First-principles data

compound  symmetry  system  method  remark  result
barium gold oxide (BaAuO2)  C2/m, no. 12  -  DFT-r2SCAN  -  lattice constant a 7.320 Å; b 4.228 Å; c-axis length 6.491 Å; theoretical density 6.535 g/cm^3; nearest-neighbor distance averaged over all atoms 2.102 Å; mean bond length at the Ba site for 6-fold coordination 2.676 Å
zirconium cobalt germanide (ZrCoGe)  Pnma, no. 62  (001) facet, 10.7 Å thick layer  MACE-MPA-0 (machine-learned potential)  -  surface energy γ 2.24 J/m2
intermetallic V6IrGa  Pm-3, no. 200  neutral vanadium on the Ir site, vs. pure elements, 32 atoms/cell  DFT-r2SCAN  -  defect formation energy 2.05 eV
intermetallic Ti2Ru3RhAl2  Pmm2, no. 25  -  DFT-HSE06  -  mean density of states in a window of roughly ±0.4 eV centred on E_F 0.248 states/eV per atom
TlInCdGeSe4  I222, no. 23  -  MACE-MPA-0 (machine-learned potential)  -  ΔH_f -0.41 eV per atom
intermetallic ScAuAg (110) surface  P4/mmm, no. 123  5.0 Å thick layer  SevenNet-0 (machine-learned potential)  -  surface energy γ 0.96 J/m2
iron manganese sulfide (FeMn2S4)  Cm, no. 8  Zn-on-Mn substitution (6-fold site), 1 out of 8  DFT-PBEsol  doubtful  mean density of states in a window of roughly ±0.4 eV centred on E_F 0.672 states/eV per atom; near-E_F spin polarization -4.04 %; M_tot per cell 3.42 Bohr magnetons; highest spin moment of any atom 3.340 Bohr magnetons
Ba2ScO4  I4/mmm  (100) surface, 4.1 Å film  WC  -  work function Φ 3.83 eV
BaSr2Au3O6  C2/m  -  DFT-HSE06  -  ΔH_f -1.23 eV per atom
intermetallic InSn (110) surface  I41/amd, no. 141  6.9 Å thick layer  DFT-r2SCAN  -  mean density of states in a window of roughly ±0.2 eV centred on E_F 0.380 states/eV per atom
TaO2  I41/a  (110) surface, 3.4 Å film  DFT-HSE06  -  work function Φ 5.39 eV
Sc2Pd5Al  Pbam  Pt substituting for Pd (next to 2 Al, 7 Pd and 4 Sc), 1 in 20  DFT-PBEsol  -  mean density of states in a window of roughly ±0.4 eV centred on E_F 0.522 states/eV per atom
intermetallic Zr2CoGa (010) surface  P21/m, no. 11  3.7 Å thick layer  DFT (LDA)  -  mean density of states in a window of roughly ±0.2 eV centred on E_F 1.020 states/eV per atom
intermetallic ZrTaIr2  P4/mmm, no. 123  neutral Ir on the Zr site, vs. pure elements, 32 atoms/cell  DFT-HSE06  doubtful: it includes the strain energy of another functional's geometry  defect formation energy 0.43 eV
barium bismuth niobium oxide (Ba2BiNbO6)  R3, no. 146  neutral Ba self-interstitial, vs. pure elements, 30 atoms/cell  SCAN  doubtful: it includes the strain energy of another functional's geometry  defect formation energy 1.57 eV
potassium sodium iodide (KNa4I5)  Immm, no. 71  (100) facet, 4.6 Å thick layer  DFT-HSE06  -  electron affinity 1.96 eV